Simulation summary

1. Al₄Cr₂Zr in I4/mmm, tetragonal: r²SCAN ΔHf -0.2 eV per atom
2. Al₂AgMn in P4/mmm, tetragonal: GGA-PBEsol ΔHf -0.2 eV per atom
3. SnCu₂LaSb in P4/nmm, tetragonal: r²SCAN ΔHf -0.6 eV per atom
4. In₅ZnPd₆ in C2/m, monoclinic: r²SCAN+SOC (remark: doubtful: it includes the strain energy of another functional's geometry) ΔHf -0.6 eV per atom
5. LiZrPtGa in F-43m: GGA-PBEsol ΔHf -0.9 eV per atom
6. Al₄Ir₈WMo₂Nb in I4/mmm, tetragonal: r²SCAN ΔHf -0.8 eV per atom
7. Al₇P₄As₃ in R3, rhombohedral: r²SCAN ΔHf -0.7 eV per atom
8. Ga₆NiLa₂ in Fm3̄m, cubic: SOGGA (remark: doubtful: it includes the strain energy of another functional's geometry) ΔHf -0.6 eV per atom
9. In₄Au₄Ag₅Ni₃ in P4̄3m, cubic: MACE-MPA-0 (machine-learned potential) ΔHf 0.0 eV per atom
10. In₃ScS₆ in P2₁/m, monoclinic: GGA-PBEsol ΔHf -0.9 eV per atom
11. Ir₂NbYSb₂ in Pmn2₁, orthorhombic: PET-MAD-S 1.6+D3(BJ) (machine-learned potential) ΔHf -0.8 eV per atom
12. Au₃CuRb₄O₈ in Cm, monoclinic: r²SCAN ΔHf -1.0 eV per atom
13. RuTa₂Si₂ in C2/m, monoclinic: r²SCAN+rVV10 ΔHf -0.6 eV per atom
14. Cd2SnSiAs4 in I-4: PET-OMat-S (machine-learned potential) ΔHf -0.1 eV per atom
15. CoTa₂Hf₂Zr in I4̄m2, tetragonal: GGA-PBEsol ΔHf 0.0 eV per atom
16. RuCr₃Mn₄ in Pmmm, orthorhombic: AM05 (remark: doubtful: it includes the strain energy of another functional's geometry) ΔHf 0.1 eV per atom
17. Ga4Ge2SeS in I-4: HSE06 ΔHf -0.3 eV per atom
18. In₅Ag₁₂Au₂ in C2/m, monoclinic: GGA-PBEsol ΔHf 0.0 eV per atom
19. ZnMg₅O₆ in P4̄m2, tetragonal: SevenNet-0 (machine-learned potential) ΔHf -2.4 eV per atom
20. Ni3Pd3C2 in C2: GGA-PBEsol ΔHf 0.1 eV per atom
21. Cd₅STeSe₃ in Cm, monoclinic: MACE-MPA-0 (machine-learned potential) ΔHf -0.4 eV per atom
22. CuAl₃W₁₀Ti₂ in Fmm2, orthorhombic: SevenNet-0 (machine-learned potential) ΔHf -0.2 eV per atom
23. CoIr₃ in R3̄m, rhombohedral: HSE06 (remark: doubtful: it includes the strain energy of another functional's geometry) ΔHf 0.0 eV per atom
24. BaAl₂S₄ (barium thioaluminate) in Cccm, orthorhombic: rSCAN (remark: doubtful: it includes the strain energy of another functional's geometry) ΔHf -1.8 eV per atom